Simulation summary

Within LAK, Pb_Fe (4-fold site) in magnetite (Fe3O4) (16.7% Pb doping) is found to have a mean density of states in a window of roughly ±0.4 eV centred on E_F of 0.470 states/eV per atom, a spin polarization ratio near the Fermi energy of -84.62 %, a net spin magnetisation per cell of 24.02 μ_B and a maximum local spin moment of 4.101 μ_B.
ordered Hf0.5Zr0.5Al2 (space group F-43m, no. 216) was studied in HSE06, where its mean density of states in a window of roughly ±0.4 eV centred on E_F equals 0.247 states/eV per atom.
Within PBEsol, a (110)-oriented surface of V4W3Cr (space group P4/mmm, no. 123) (10.7 Å slab) is found to have a calculated E_g of 0.00 eV.
Within SevenNet-l3i5 (machine-learned potential), VNi3 (space group P63/mmc, no. 194) is found to have a second-order elastic constant C44 of 38.28 GPa, a VRH Poisson's ratio of 0.386, a longitudinal sound speed in the polycrystalline material of 5.604 km s⁻¹, an aggregate shear-wave velocity V_S of 2.415 km s⁻¹ and a Θ_D (elastic) of 364.7 K.
Neutral V_Co in La2CoCuC (space group P4/mmm, no. 123) (30 atoms per supercell) was studied in HSE06, where its mean density of states in a window of roughly ±0.4 eV centred on E_F equals 0.493 states/eV per atom.
A (001)-oriented surface of Rb2VSe5 (space group C2, no. 5) (9.8 Å slab) was studied in r2SCAN (remark: not the ground state), where its surface energy equals 0.29 J/m2.
Within r2SCAN, Ti7RhAl4C4 (space group C2/m, no. 12) (close dopant pair) is found to have a minimum Rh–Rh separation of 3.217 Å.
Within rVV10, neutral V_Sc (site 1 of 2) in Sc2GeSe4 (space group R3m, no. 160) (28-atom host supercell, chemical potentials taken from the elemental phases) is found to have an E_f of 5.09 eV.
MnFe3Co2 (space group Cmmm, no. 65) was studied in vdW-DF-cx, where its mean density of states in a window of roughly ±0.2 eV centred on E_F equals 0.808 states/eV per atom, its spin polarization ratio near the Fermi energy equals 35.57 % and its maximum local spin moment equals 2.661 μ_B.
A (11-20)-oriented surface of RbCrSe2 (space group R3m, no. 160) (7.6 Å slab) was studied in r2SCAN, where its maximum local spin moment equals 3.300 μ_B.
Within HSE06, Sb_As in Nb2BAs (space group P63/mmc, no. 194) (1/8 substitution) is found to have a mean density of states in a window of roughly ±0.4 eV centred on E_F of 0.240 states/eV per atom.
AuCu2 (space group I41/amd, no. 141) was studied in optB86b-vdW (remark: doubtful: it includes the strain energy of another functional's geometry), where its formation energy from the elements equals -0.04 eV atom⁻¹.